BaCaVO9P2 in #14, at 600 K by r²SCAN+U => lattice thermal conductivity 1.1 W/(m K), isotopically pure lattice thermal conductivity 1.1 W/(m K), lattice thermal conductivity in 100 nm grains 1.0 W/(m K), lattice thermal diffusivity 0.38 mm²/s, isochoric heat capacity 2.78 MJ/(m³ K), heat capacity weighted anharmonic linewidth percent of frequency 5.9